1. reaction Rh(acac)(cod)* → Rh(cyclo[CH2CH2CHCHCH2CHCHCH])(acac)* + H* on Rh(111) precovered with 5.7 CO per nm², 1.57 nm² cell, acac: acetylacetonate, cod: 1,5-cyclooctadiene: harmonic transition-state theory on optB88-vdW//rev-vdW-DF2 (remark: the same calculation in rev-vdW-DF2 missed its lab check on clean surfaces' barriers; any barrier to entering the layer is left out; may be too fast, as any rise to the separated fragments isn't counted) common logarithm of the reaction probability per surface collision from the gas phase at 300 °C, layer blocking not included 0.0